Simulation summary

| formula | case | theory | remark | result |
|---|---|---|---|---|
| coincidence interface of Rh(111) with Ti-terminated TiN(111) | 16:13 coincidence cell, rotation angle 13.9°, TiN strained by -0.4% and -0.4% | RPBE | the same calculation in r2SCAN missed its lab check; an idealized interface; its electronic or magnetic state is unsure | work of adhesion 4.72 J/m² |
| coincidence interface of Al(111) with Al2-terminated α-Al2O3(0001) | 3:1 coincidence cell, rotation angle 30°, Al2O3 strained by 2.8% and 2.8% | PBEsol | the same calculation in r2SCAN missed its lab check; an idealized interface; the interface's composition is only metastable | work of adhesion 2.06 J/m² |
| bcc Mo(110) / Sc-terminated C15 Al2Sc(111) junction | ordered bottom → top, 14:4 lateral supercell, strained ≤1.9%, close-packed directions in parallel | r2SCAN | this method missed its lab check; an idealized interface | work of adhesion (between the lower Mo and the upper Al2Sc) 3.05 J/m² |
| coherent interface of C54 TiSi2(001) with Al-terminated α-Al2O3(0001) | supercell of 1:1 surface unit cells, 0.1° in-plane rotation, 0.4% and -0.2% strain applied to Al2O3, indexed with a < b < c | r2SCAN | this method missed its lab check; an idealized interface; a lower structure may exist; the interface was relaxed in a higher electronic state | work of adhesion 1.21 J/m²; work of separation (each face keeping its interfacial atoms) 1.56 J/m² |
| coincidence interface of Al(111) with Ti(0001) | coincidence lattice with 13:12 surface cells, θ = 16.1°, ε(Ti) = 0.2%, 0.2% | RPBE | the same calculation in r2SCAN missed its lab check; an idealized interface; a lower structure may exist; the misfit has moved into the conductor | work of adhesion 2.78 J/m² |
| fcc Ir(111)/bcc W(110)/fcc Ir(111) trilayer with a spacer 7 atomic planes thick | stacking sequence from the bottom, 15:14:15 surface-cell match, coherency strain at most 1.8%, relative azimuthal rotation of close-packed rows between neighbours 11° then 11°, twin relationship between the leads | r2SCAN | this method missed its lab check; an idealized interface | work of adhesion (between the W and the upper Ir) 5.50 J/m² |
| the fcc Cu(111) / AlNi-terminated Cmmm Ni5Al3(001) junction | listed from the bottom up, matched at 14:3 surface cells, strained by up to 2.5%, close-packed rows parallel | RPBE | the same calculation in r2SCAN missed its lab check; an idealized interface | work of adhesion (between the lower Cu and the upper Ni5Al3) 2.31 J/m² |
| fcc Ir(111)/hcp Ti(0001) (4 atomic layers)/fcc Ir(111) stack | stacking sequence from the bottom, 16:13:16 surface-cell match, coherency strain at most 1.8%, relative azimuthal rotation of close-packed rows between neighbours 14° then 14°, twin relationship between the leads | PBEsol | the same calculation in r2SCAN missed its lab check; an idealized interface | work of adhesion (between the Ti and the upper Ir) 5.81 J/m² |